HSE06 hybrid DFT predicts that IPbSbSe2 (space group C2/m) has an average nearest-neighbor distance at the 6-coordinate Pb site of 3.118 Å.
rev-vdW-DF2 gives PbPt2S3Se3 (space group Cm) an average nearest-neighbor distance at the 6-coordinate Pb site of 2.768 Å.